Relaxed structures from a DFT study of C at the Σ3 (111)[1-10] symmetric tilt grain boundary in bcc Ta

They can include metastable forms and reference structures, such as a clean host or a free molecule. Learned potentials proposed many of the starting structures, and made any amorphous part.

A slab (CTa118, net moment 1.7 μB), relaxed in r2SCAN with the first 15 atoms held:
119
Lattice="9.3474 0 0 4.6737 8.0951 0 0 0 40.89" pbc="T T F"
Ta 4.674 0.081 19.424
Ta 2.422 3.983 19.418
Ta 6.926 3.983 19.418
Ta 4.675 8.084 19.473
Ta 2.164 1.237 20.904
Ta 7.184 1.237 20.904
Ta 4.674 2.682 20.896
Ta 9.348 3.675 20.901
Ta 4.674 5.579 20.894
Ta 7.875 6.229 20.901
Ta 10.821 6.229 20.901
Ta 4.675 8.074 22.334
Ta 4.674 0.076 22.375
Ta 2.42 3.981 22.373
Ta 6.929 3.981 22.373
Ta 4.451 5.45 6.363
Ta 9.286 5.499 6.434
Ta 6.914 6.952 7.132
Ta 4.433 2.648 7.182
Ta 11.621 6.842 7.218
Ta 9.285 2.74 7.297
Ta 6.726 4.277 7.621
Ta 11.61 4.166 8.03
Ta 9.314 8.026 8.037
Ta 13.954 8.044 8.065
Ta 2.337 1.383 8.775
Ta 6.978 1.484 8.856
C 8.077 3.405 8.921
Ta 4.605 5.406 9.023
Ta 9.248 5.322 9.051
Ta 4.636 2.702 9.889
Ta 6.973 6.763 9.933
Ta 11.639 6.783 9.974
Ta 9.566 2.564 10.117
Ta 7.036 3.993 10.745
Ta 4.658 0.001 10.863
Ta 2.369 4.072 10.936
Ta 4.66 8.049 10.907
Ta 7.023 1.329 11.826
Ta 2.348 1.318 11.86
Ta 4.683 5.397 11.857
Ta 9.344 5.383 11.871
Ta 4.691 2.691 12.757
Ta 7.019 6.709 12.792
Ta 11.672 6.735 12.815
Ta 9.36 2.688 12.869
Ta 7.014 4.036 13.739
Ta 4.684 8.066 13.723
Ta 9.335 8.078 13.728
Ta 2.346 4.039 13.774
Ta 2.336 1.329 14.718
Ta 7.013 1.331 14.688
Ta 4.679 5.388 14.714
Ta 9.345 5.38 14.811
Ta 4.68 2.682 15.589
Ta 9.346 2.667 15.674
Ta 6.998 6.737 15.662
Ta 11.698 6.745 15.663
Ta 7.048 4.054 16.597
Ta 11.652 4.058 16.601
Ta 9.345 8.035 16.595
Ta 4.674 8.076 16.599
Ta 2.368 1.349 17.577
Ta 6.98 1.351 17.568
Ta 4.678 5.347 17.582
Ta 9.347 5.384 18.202
Ta 4.675 2.682 18.313
Ta 9.347 2.556 18.446
Ta 11.794 6.796 18.444
Ta 6.9 6.794 18.452
Ta 9.348 2.546 23.362
Ta 6.897 6.79 23.364
Ta 11.799 6.79 23.365
Ta 4.675 2.676 23.484
Ta 9.348 5.375 23.582
Ta 2.367 1.344 24.228
Ta 6.983 1.344 24.229
Ta 4.675 5.34 24.227
Ta 7.055 4.051 25.186
Ta 11.641 4.052 25.186
Ta 9.348 8.024 25.186
Ta 4.675 8.073 25.204
Ta 4.675 2.676 26.198
Ta 9.348 2.663 26.156
Ta 7 6.731 26.156
Ta 11.697 6.731 26.156
Ta 9.348 5.374 27.009
Ta 2.329 1.322 27.102
Ta 7.021 1.322 27.103
Ta 4.675 5.383 27.1
Ta 7.026 4.034 28.025
Ta 11.671 4.034 28.025
Ta 9.348 8.055 28.025
Ta 4.675 8.073 28.125
Ta 4.675 2.675 28.974
Ta 9.349 2.699 29.025
Ta 7.03 6.712 29.026
Ta 11.667 6.713 29.026
Ta 2.324 1.316 29.934
Ta 7.026 1.316 29.934
Ta 4.675 5.387 29.935
Ta 9.348 5.372 29.948
Ta 2.328 4.025 30.855
Ta 7.021 4.025 30.855
Ta 4.675 8.068 30.926
Ta 9.349 8.056 30.854
Ta 4.675 2.671 31.745
Ta 9.349 2.641 31.99
Ta 6.989 6.729 31.991
Ta 11.708 6.729 31.991
Ta 2.415 1.364 32.775
Ta 6.935 1.365 32.775
Ta 4.674 5.28 32.776
Ta 9.348 5.367 32.751
Ta 2.34 4.018 33.547
Ta 7.009 4.019 33.547
Ta 4.675 8.066 33.492
Ta 9.349 8.067 33.547
Ta 4.675 2.668 34.381

A slab (CTa118), relaxed in r2SCAN with the first 15 atoms held:
119
Lattice="9.3474 0 0 4.6737 8.0951 0 0 0 40.89" pbc="T T F"
Ta 4.674 0.081 19.424
Ta 2.422 3.983 19.418
Ta 6.926 3.983 19.418
Ta 4.675 8.084 19.473
Ta 2.164 1.237 20.904
Ta 7.184 1.237 20.904
Ta 4.674 2.682 20.896
Ta 9.348 3.675 20.901
Ta 4.674 5.579 20.894
Ta 7.875 6.229 20.901
Ta 10.821 6.229 20.901
Ta 4.675 8.074 22.334
Ta 4.674 0.076 22.375
Ta 2.42 3.981 22.373
Ta 6.929 3.981 22.373
Ta 4.674 5.307 6.484
Ta 9.349 5.307 6.49
Ta 7.009 6.76 7.216
Ta 11.687 6.761 7.216
Ta 4.675 2.616 7.271
Ta 9.348 2.62 7.261
Ta 7.011 4.099 8.018
Ta 11.686 4.1 8.018
Ta 9.348 7.944 8.065
Ta 4.675 7.951 8.066
Ta 2.339 1.347 8.827
Ta 7.01 1.347 8.827
Ta 4.675 5.33 9.091
Ta 9.348 5.332 9.1
Ta 4.674 2.65 9.928
Ta 9.348 2.653 9.92
Ta 7.012 6.736 9.987
Ta 11.684 6.736 9.987
Ta 2.334 4 10.902
Ta 7.015 4 10.902
Ta 4.675 8.086 10.88
Ta 9.348 8.076 10.905
Ta 2.331 1.312 11.829
Ta 7.018 1.312 11.829
Ta 4.675 5.392 11.872
Ta 9.348 5.386 11.89
Ta 4.674 2.673 12.768
Ta 9.348 2.685 12.775
Ta 7.021 6.729 12.823
Ta 11.675 6.729 12.823
Ta 4.674 8.081 13.708
Ta 2.33 4.032 13.752
Ta 7.019 4.032 13.752
Ta 9.348 8.07 13.76
Ta 2.328 1.33 14.699
Ta 7.021 1.33 14.699
Ta 4.674 5.386 14.714
Ta 9.348 5.376 14.826
Ta 4.674 2.676 15.59
Ta 9.348 2.66 15.663
Ta 6.998 6.742 15.667
Ta 11.698 6.742 15.667
Ta 7.05 4.051 16.595
Ta 11.647 4.051 16.595
Ta 9.348 8.034 16.609
Ta 4.674 8.079 16.6
Ta 2.366 1.349 17.575
Ta 6.983 1.349 17.575
Ta 4.674 5.347 17.576
Ta 9.348 5.381 18.204
Ta 4.675 2.681 18.31
Ta 9.348 2.558 18.445
Ta 6.9 6.794 18.449
Ta 11.796 6.794 18.45
Ta 9.349 2.549 23.365
Ta 6.9 6.789 23.366
Ta 11.796 6.789 23.364
Ta 4.67 2.673 23.482
Ta 9.35 5.376 23.589
Ta 2.366 1.344 24.234
Ta 6.979 1.349 24.224
Ta 4.677 5.334 24.221
Ta 11.642 4.044 25.192
Ta 7.055 4.051 25.187
Ta 9.343 8.027 25.192
Ta 4.679 8.075 25.191
Ta 11.689 6.727 26.136
Ta 4.67 2.674 26.2
Ta 9.352 2.669 26.162
Ta 7.007 6.732 26.163
Ta 9.359 5.381 27.049
Ta 2.334 1.325 27.118
Ta 7.006 1.324 27.085
Ta 4.669 5.371 27.084
Ta 7.031 4.037 28.026
Ta 4.677 8.074 28.024
Ta 2.328 4.011 28.051
Ta 9.33 8.071 28.05
Ta 4.669 2.673 28.995
Ta 9.354 2.687 29.034
Ta 7.021 6.725 29.034
Ta 11.668 6.714 28.98
Ta 7.004 1.362 29.901
Ta 4.702 5.351 29.901
Ta 9.377 5.392 29.981
Ta 2.283 1.295 30.126
Ta 13.848 7.972 30.735
Ta 4.707 0.005 30.896
Ta 2.379 4.037 30.895
Ta 7.078 4.063 30.863
Ta 4.758 2.723 31.795
C 1.272 0.711 32.023
Ta 9.48 2.629 31.981
Ta 11.723 6.745 32.032
Ta 7.037 6.858 31.981
Ta 9.386 5.396 32.739
Ta 7.03 1.428 32.764
Ta 4.77 5.338 32.763
Ta 2.728 1.551 33.196
Ta 13.965 8.038 33.484
Ta 7.113 4.084 33.569
Ta 11.791 4.259 33.608
Ta 9.606 8.047 33.609
Ta 4.934 2.823 34.473

A slab (Ta118, net moment 1.7 μB), relaxed in r2SCAN with the first 15 atoms held:
118
Lattice="9.3474 0 0 4.6737 8.0951 0 0 0 40.89" pbc="T T F"
Ta 4.674 0.081 19.424
Ta 2.422 3.983 19.418
Ta 6.926 3.983 19.418
Ta 4.675 8.084 19.473
Ta 2.164 1.237 20.904
Ta 7.184 1.237 20.904
Ta 4.674 2.682 20.896
Ta 9.348 3.675 20.901
Ta 4.674 5.579 20.894
Ta 7.875 6.229 20.901
Ta 10.821 6.229 20.901
Ta 4.675 8.074 22.334
Ta 4.674 0.076 22.375
Ta 2.42 3.981 22.373
Ta 6.929 3.981 22.373
Ta 4.675 5.306 6.483
Ta 9.347 5.306 6.49
Ta 7.009 6.761 7.214
Ta 11.687 6.759 7.217
Ta 4.674 2.615 7.27
Ta 9.348 2.619 7.26
Ta 7.01 4.1 8.018
Ta 11.685 4.098 8.017
Ta 9.347 7.944 8.065
Ta 4.675 7.951 8.065
Ta 2.339 1.347 8.827
Ta 7.009 1.346 8.826
Ta 4.673 5.33 9.091
Ta 9.349 5.332 9.099
Ta 4.674 2.65 9.927
Ta 9.348 2.653 9.919
Ta 7.012 6.735 9.985
Ta 11.684 6.736 9.988
Ta 2.334 4 10.901
Ta 7.015 4 10.902
Ta 4.674 8.086 10.88
Ta 9.348 8.076 10.905
Ta 2.33 1.312 11.829
Ta 7.018 1.311 11.829
Ta 4.674 5.392 11.871
Ta 9.348 5.386 11.889
Ta 4.674 2.673 12.768
Ta 9.348 2.685 12.774
Ta 7.021 6.729 12.823
Ta 11.675 6.729 12.823
Ta 4.674 8.081 13.707
Ta 2.33 4.031 13.751
Ta 7.019 4.032 13.751
Ta 9.348 8.07 13.76
Ta 2.327 1.33 14.699
Ta 7.021 1.33 14.699
Ta 4.674 5.386 14.714
Ta 9.348 5.376 14.824
Ta 4.674 2.676 15.59
Ta 9.348 2.659 15.663
Ta 6.998 6.742 15.666
Ta 11.698 6.742 15.667
Ta 7.049 4.051 16.594
Ta 11.646 4.051 16.594
Ta 9.348 8.034 16.608
Ta 4.674 8.079 16.6
Ta 2.366 1.349 17.575
Ta 6.982 1.349 17.575
Ta 4.674 5.347 17.575
Ta 9.348 5.382 18.203
Ta 4.674 2.681 18.31
Ta 9.348 2.558 18.444
Ta 6.9 6.794 18.448
Ta 11.796 6.794 18.449
Ta 9.348 2.546 23.363
Ta 6.898 6.79 23.364
Ta 11.799 6.79 23.364
Ta 4.675 2.675 23.484
Ta 9.348 5.375 23.583
Ta 2.366 1.344 24.229
Ta 6.983 1.344 24.229
Ta 4.675 5.34 24.227
Ta 7.055 4.051 25.186
Ta 11.642 4.051 25.186
Ta 9.348 8.024 25.186
Ta 4.675 8.073 25.205
Ta 4.675 2.676 26.198
Ta 9.348 2.663 26.156
Ta 7 6.731 26.156
Ta 11.697 6.731 26.156
Ta 9.348 5.374 27.009
Ta 2.329 1.322 27.102
Ta 7.021 1.322 27.103
Ta 4.675 5.383 27.101
Ta 7.026 4.034 28.025
Ta 11.671 4.034 28.025
Ta 9.349 8.055 28.025
Ta 4.675 8.073 28.125
Ta 4.675 2.675 28.974
Ta 9.348 2.699 29.025
Ta 7.03 6.712 29.026
Ta 11.667 6.712 29.025
Ta 2.324 1.316 29.933
Ta 7.026 1.315 29.935
Ta 4.674 5.387 29.936
Ta 9.348 5.372 29.948
Ta 2.327 4.025 30.854
Ta 7.021 4.024 30.855
Ta 4.676 8.068 30.926
Ta 9.348 8.055 30.854
Ta 4.675 2.671 31.744
Ta 9.348 2.641 31.991
Ta 6.989 6.728 31.991
Ta 11.708 6.729 31.99
Ta 2.415 1.365 32.774
Ta 6.934 1.364 32.776
Ta 4.675 5.28 32.777
Ta 9.348 5.366 32.751
Ta 2.34 4.019 33.546
Ta 7.008 4.017 33.547
Ta 4.676 8.066 33.492
Ta 9.349 8.065 33.546
Ta 4.673 2.666 34.381
